Simulation summary

DFT (LDA) gives a platinum dopant on a copper site (next to 4 Al, 1 Cu and 3 Ni) in Ni3Cu3Al2 (No. 160) (substituted fraction x = 1/12) (remark: doubtful: it includes the strain energy of another functional's geometry) a ΔE_sub of -0.8 eV.
r2SCAN+rVV10 gives an iodine dopant on a selenium site (site 2 of 2) in Pt3Se4 (No. 166) (substituted fraction x = 1/16) a ΔE_sub of 0.3 eV.
DFT (r2SCAN) predicts that a niobium dopant on a nickel site in tetrataenite (NiFe) (substituted fraction x = 1/16) has a ΔE_sub of 1.2 eV.
hybrid DFT (HSE06) predicts that W substituting for Ta (6-fold site) in ZrTa2 (P63/mmc) (1 in 24) has a ΔE_sub of -0.4 eV.
DFT (PBEsol) gives a lead dopant on a tin site in In6Sn (No. 148) (substituted fraction x = 1/5) a ΔE_sub of 0.1 eV.
DFT (r2SCAN) predicts that Mg substituting for Mn in Y2MnPt3Si4 (P-4m2) (1 in 4) (remark: doubtful: the cells may be in different spin or electronic states, so their differences needn't come from the stated change) has a ΔE_sub of -2.6 eV.
MACE-MPA-0 (machine-learned potential) gives a tin dopant on an aluminum site (4-fold site) in SrAl (No. 63) (substituted fraction x = 1/16) a ΔE_sub of -0.7 eV.
DFT (LDA) predicts that Cd substituting for Ag in Sc5Co2Ag (Fmmm) (1 in 4) (remark: doubtful: it includes the strain energy of another functional's geometry) has a ΔE_sub of 0.1 eV.
DFT (r2SCAN) gives a chromium dopant on a copper site (4-fold site) in alpha-Cu3V2O8 (substituted fraction x = 1/6) a ΔE_sub of -2.3 eV.
DFT (PBEsol) gives Cd substituting for Mg (next to 12 Mg) in Mg7Au (Fm-3m) (1 in 56) a ΔE_sub of -0.5 eV.
BEEF-vdW gives a selenium dopant on a phosphorus site (site 1 of 2) in In6P2As3Sb (No. 1) (substituted fraction x = 1/4) (remark: doubtful: it includes the strain energy of another functional's geometry) a ΔE_sub of -0.4 eV.
AM05 predicts that a tin dopant on a palladium site in δ-Pd2Al3 (substituted fraction x = 1/18) (remark: doubtful: it includes the strain energy of another functional's geometry) has a ΔE_sub of 2.9 eV.
DFT (r2SCAN) gives a germanium dopant on an oxygen site (next to 2 Si) in Bi2Si3O9 (No. 176) (substituted fraction x = 1/18) a ΔE_sub of 8.4 eV.
DFT (PBEsol) gives a gadolinium dopant on a niobium site in L12 NbRu3 (substituted fraction x = 1/8) (remark: doubtful) a ΔE_sub of 1.5 eV.
DFT (r2SCAN) gives a tungsten dopant on a molybdenum site in ordered MoAs0.5P0.5 (No. 187) (substituted fraction x = 1/18) a ΔE_sub of 0.6 eV.
r2SCAN+SOC gives a copper dopant on a palladium site in PdAgZn2 (No. 225) (substituted fraction x = 1/8) a ΔE_sub of 1.1 eV.
DFT (PBEsol) gives Rb substituting for K (9-fold site) in KInBr3 (P-3) (1 in 8) a ΔE_sub of -0.1 eV.
MS0 gives a nickel dopant on a silicon site in TiSi2 (No. 153) (substituted fraction x = 1/18) (remark: doubtful: it includes the strain energy of another functional's geometry) a ΔE_sub of 1.1 eV.
hybrid DFT (HSE06) predicts that a bismuth dopant on a rhodium site in BaSr2RhO5 (No. 71) (substituted fraction x = 1/4) (remark: doubtful: it includes the strain energy of another functional's geometry) has a ΔE_sub of 0.1 eV.
r2SCAN+rVV10 gives a hydrogen dopant on a fluorine site (site 1 of 3) in cryolite-type Na3ScF6 (substituted fraction x = 1/24) a ΔE_sub of 5.4 eV.
TM predicts that a germanium dopant on a zinc site (6-fold site) in Hf3Zn3N (No. 227) (substituted fraction x = 1/12) (remark: doubtful: it includes the strain energy of another functional's geometry) has a ΔE_sub of -0.3 eV.
PET-OMat-S (machine-learned potential) predicts that an indium dopant on a strontium site in SrZrO3 (No. 62) (substituted fraction x = 1/8) has a ΔE_sub of 5.0 eV.
MS-B86bl predicts that a chlorine dopant on a selenium site (next to 1 Mg and 3 Sc) in MgYSc4Se8 (No. 160) (substituted fraction x = 1/16) (remark: doubtful: it includes the strain energy of another functional's geometry) has a ΔE_sub of 0.6 eV.
hybrid DFT (HSE06) gives Cu substituting for Mg (site 2 of 5) in Mg15Sb (P-6m2) (1 in 45) (remark: doubtful: it includes the strain energy of another functional's geometry) a ΔE_sub of 0.1 eV.
hybrid DFT (HSE06) predicts that an arsenic dopant on an oxygen site (site 1 of 4) in Sr3Sn2O7 (No. 63) (substituted fraction x = 1/28) (remark: doubtful: it includes the strain energy of another functional's geometry) has a ΔE_sub of 7.2 eV.
MACE-MPA-0 (machine-learned potential) predicts that a vanadium dopant on a tin site in BaCu2SnSe4 (No. 40) (substituted fraction x = 1/4) has a ΔE_sub of -0.4 eV.
PET-OMat-S (machine-learned potential) predicts that Hg substituting for In in ZnInAlTe4 (I-4) (1 in 5) has a ΔE_sub of 0.9 eV.
PET-MAD-S 1.6 (machine-learned potential) predicts that an arsenic dopant on a silicon site in CsCl-type FeSi (substituted fraction x = 1/16) has a ΔE_sub of 2.2 eV.
DFT (r2SCAN) gives Cs substituting for Ba in Ba2HfTaO6 (Fm-3m) (1 in 8) a ΔE_sub of 1.5 eV.
rMS-RPBEl gives a copper dopant on an iridium site in IrSb (No. 194) (substituted fraction x = 1/24) (remark: doubtful: it includes the strain energy of another functional's geometry) a ΔE_sub of 0.1 eV.
PET-OMat-S (machine-learned potential) predicts that a lithium dopant on a gallium site in NaCl-type GaN (substituted fraction x = 1/27) has a ΔE_sub of 0.1 eV.
TPSS gives a copper dopant on a germanium site (4-fold site) in Ge3N4 (No. 141) (substituted fraction x = 1/12) (remark: doubtful: it includes the strain energy of another functional's geometry) a ΔE_sub of 4.3 eV.